Simulation summary

Ir(CH2CHCH2)_ads → Ir_ads + CH2CHCH2_ads on iridium (100) | rev-vdW-DF2 (remark: an earlier saddle may be higher) | iridium-carbon distance in the activated complex (bond being broken) 3.24 Å | modulus of the imaginary harmonic frequency of the transition structure on a rigid slab 89 1/cm | total net Bader charge of the adsorbed species in the TS geometry -0.25 e | zero-point energy correction to the forward activation energy -0.04 eV